With DFT (r2SCAN), we obtain for HfPd2Cu (space group I4/mmm) a density of 12.38 g/cc, a ΔE vs. competing phases of 21 meV atom⁻¹, a cohesive energy of 5.26 eV/atom and a DOS(EF) of 0.37 per eV per atom.

Calculations on TlSbO4 (space group C2/c) with DFT (r2SCAN) yield a density of 8.06 g/cc and a cohesive energy of 3.80 eV/atom.

With DFT (PBEsol), we obtain for Al7Zr18N12 (space group Pmma) a density of 6.26 g/cc, a ΔE vs. competing phases of 14 meV atom⁻¹ and a DOS(EF) of 0.22 per eV per atom.

Calculations on K4CuCl5 (space group C2/m) with DFT (r2SCAN) yield a density of 2.13 g/cc and a cohesive energy of 3.26 eV/atom.